formula  symmetry  case  lab value  functional  remark  result
SiSbBr  P3m1  on the lattice of SiSbI  -  r2SCAN+rVV10  doubtful  near-Fermi-level density of states (DOS, window half-width ≈ 0.2 eV) 0.194 states/eV per atom
stannite Cu$_{2}$ZnGeTe$_{4}$  -  -  -  r2SCAN  doubtful  near-Fermi-level density of states (DOS, window half-width ≈ 0.2 eV) 0.042 states/eV per atom
Pb$_{3}$Sb  Pmmm  -  -  LDA  -  near-Fermi-level density of states (DOS, window half-width ≈ 0.2 eV) 0.535 states/eV per atom
FeTe  -  sheet  -  PW91  doubtful  near-Fermi-level density of states (DOS, window half-width ≈ 0.2 eV) 0.380 states/eV per atom; spin polarisation near the Fermi level -23.60 %
ordered Ge$_{0.5}$Sn$_{0.5}$PbC  P3m1  cell parameters taken from GeTa$_{2}$C$_{2}$Sn  -  LDA  -  near-Fermi-level density of states (DOS, window half-width ≈ 0.2 eV) 0.402 states/eV per atom
HfMnB  P-62m  -  -  optB88-vdW  -  near-Fermi-level density of states (DOS, window half-width ≈ 0.2 eV) 0.628 states/eV per atom; spin polarisation near the Fermi level -24.84 %; maximum atom-resolved spin moment 1.523 Bohr magnetons
Ni4GeSi  P-6m2  at 7.5 GPa  -  r2SCAN  -  near-Fermi-level density of states (DOS, window half-width ≈ 0.2 eV) 0.532 states/eV per atom
Ge$_{2}$SbGaTe$_{5}$  P3m1  under biaxial strain of +0.75% in the (0001) plane  -  LDA  -  near-Fermi-level density of states (DOS, window half-width ≈ 0.2 eV) 0.269 states/eV per atom
Pd$_{2}$Ga  P-62m  cell parameters taken from Ag$_{2}$Ga  -  PBE  -  near-Fermi-level density of states (DOS, window half-width ≈ 0.2 eV) 0.466 states/eV per atom
CoNiGeSi  P2$_{1}$/m  under biaxial strain of +1% in the (010) plane  -  PBE  -  near-Fermi-level density of states (DOS, window half-width ≈ 0.2 eV) 0.369 states/eV per atom
ordered Ta$_{0.5}$Nb$_{0.5}$N  P-6m2  -  -  PBEsol  -  near-Fermi-level density of states (DOS, window half-width ≈ 0.2 eV) 0.076 states/eV per atom
Nb$_{2}$CN  P3m1  -3% strain along [1-100], no Poisson relaxation  -  PBE  -  near-Fermi-level density of states (DOS, window half-width ≈ 0.2 eV) 0.643 states/eV per atom; E$_{strain}$ 8.902 meV atom⁻¹; tension-positive uniaxial stress -7.309 GPa
NaZnSb  P4/nmm  -  -  RPBE  -  near-Fermi-level density of states (DOS, window half-width ≈ 0.2 eV) 0.084 states/eV per atom
La$_{2}$FeAl$_{3}$  R-3m  -  -  optB88-vdW  -  near-Fermi-level density of states (DOS, window half-width ≈ 0.2 eV) 0.872 states/eV per atom; spin polarisation near the Fermi level -27.54 %; maximum atom-resolved spin moment 2.485 Bohr magnetons
Ag$_{2}$CuAl$_{2}$  I4/mmm  cell parameters taken from Co$_{2}$CuAl$_{2}$  -  revPBE  -  near-Fermi-level density of states (DOS, window half-width ≈ 0.2 eV) 0.199 states/eV per atom
Ti$_{2}$Se  P-3m1  -  -  MS2  doubtful  near-Fermi-level density of states (DOS, window half-width ≈ 0.2 eV) 0.401 states/eV per atom
Hf  Fm-3m  -  Hf (hcp, P63/mmc): shear modulus 56 GPa, Young's modulus 143 GPa  WC  -  near-Fermi-level density of states (DOS, window half-width ≈ 0.2 eV) 1.448 states/eV per atom; average Fermi velocity 4.687 10⁵ m/s; shear modulus (VRH average) 46.97 GPa; isotropic Young's modulus in the Voigt–Reuss–Hill (VRH) scheme 123.3 GPa; elastic stiffness constant C$_{11}$ 146.5 GPa; elastic stiffness constant C$_{12}$ 91.32 GPa
diamond-cubic Ge  Fd-3m  -  -  PW91  doubtful  near-Fermi-level density of states (DOS, window half-width ≈ 0.2 eV) 0.028 states/eV per atom
CaCdGe  P-62m  on the lattice of CaCdPb  -  PBEsol  doubtful  near-Fermi-level density of states (DOS, window half-width ≈ 0.2 eV) 0.201 states/eV per atom
TiTaRu$_{2}$  P4/mmm  -  -  WC  -  near-Fermi-level density of states (DOS, window half-width ≈ 0.2 eV) 0.789 states/eV per atom; average Fermi velocity 3.397 10⁵ m/s
CuSnO$_{2}$  P4mm  -  -  rVV10  doubtful  near-Fermi-level density of states (DOS, window half-width ≈ 0.2 eV) 0.357 states/eV per atom
ordered Nb$_{0.25}$Ta$_{0.75}$Si  Pmm2  -  -  PBE  -  near-Fermi-level density of states (DOS, window half-width ≈ 0.2 eV) 0.367 states/eV per atom
K2AuAlI6  P4/mmm  -  -  revTPSS  -  near-Fermi-level density of states (DOS, window half-width ≈ 0.2 eV) 0.095 states/eV per atom
BaHfInSi2  Cmmm  at 1 GPa  -  PBE  -  near-Fermi-level density of states (DOS, window half-width ≈ 0.2 eV) 0.392 states/eV per atom